Computed values

1. TaNbW2Se3S5 [Pm]: PET-OMat-S (machine-learned potential) (remark: doubtful: it includes the strain energy of another functional's geometry) mixing enthalpy with respect to Pmm2 TaNbW₂Se₈ and Pmm2 TaNbW₂S₈ -4.745 meV per atom
2. ordered Hf₀.₇₅Zr₀.₂₅O₂ [Pmm2], neutral Cu interstitial defect (Cuᵢ), supercell of 24 atoms: PBEsol+U (remark: doubtful: the moment doesn't fit the electron count, so bands are partly filled on this k-mesh) net spin magnetic moment per cell 0.618 μB, largest on-site spin moment 0.180 μB